DFT results

Cs₂SnTe₄Zn [I4̄2m], (100) surface, 13.5 Å film by HSE06 -> ionization potential 5.64 eV
CeO₄Sr₂ [Pbam], (010) surface, 5.1 Å film by PBEsol -> ionization potential 4.21 eV